crystal & case & functional & remark & result \\
\hline
Al3/Rh(111) & lowest total energy among the structures sampled, no cluster-surface reaction & RPBE & the same calculation in r2SCAN+rVV10 missed its lab check & per-atom dissociation energy of the supported cluster into isolated adatoms 0.16 eV; energy to remove one atom from the cluster as an isolated adatom 0.39 eV; formation energy per atom relative to the bulk metal -0.96 eV; E_bind per atom, free-atom reference (positive = stable) 4.11 eV \\
planar-constrained hexagonal h-Al₀.₇₅Sc₀.₂₅N with 50% of the cations replaced by Ga & relaxed lattice parameters and positions (zero stress), one Ga₂₄Sc₁₂Al₁₂N₄₈ SQS, no configurational averaging & HSE06 on r2SCAN+rVV10 geometries & not checked against measurements & ΔE_VBM with respect to the wurtzite phase (aligned at anion sites) 0.97 eV; CBM offset from the wurtzite phase with alignment at the anions 0.05 eV \\
the gas-phase reaction Sb(iPr)Cl2 → SbCl2 + iPr & - & a collision-limit estimate on PBE0-D3(BJ) & not checked against measurements & log10(k∞,max/s⁻¹) at 200 °C -4.1; log10(k∞,max/s⁻¹) at 300 °C 0.0; log10(k∞,max/s⁻¹) at 400 °C 2.9 \\
freestanding (010)-oriented Hf₀.₅Zr₀.₅O₂ thin film 4 cation layers thick, cut from the ferroelectric orthorhombic Pca2_1 phase & Ps along c, interleaved Hf and Zr atomic layers, double-sided H₂O adsorption, 2 per side per 27 Å² cell & r2SCAN+rVV10 & this method missed its lab check & surface energy γ (mean of both faces, relative to the crystal and free H2O at 0 K) -0.10 J/m2; binding energy per adsorbed H₂O relative to the pristine film (negative for favorable binding) -1.891 eV \\